Simulation summary

Within DFT (r2SCAN), Ruddlesden–Popper Ba3Zr2O7 is found to have a bulk modulus B of 130 GPa.

tetragonal Mn2B was studied in DFT (r2SCAN), where its bulk modulus B equals 219 GPa.

Within DFT (r2SCAN), Sm2PdO4 (P21/c) is found to have a bulk modulus B of 152 GPa.

CaCo2Ge2 (I4/mmm) was studied in DFT (r2SCAN), where its bulk modulus B equals 85 GPa.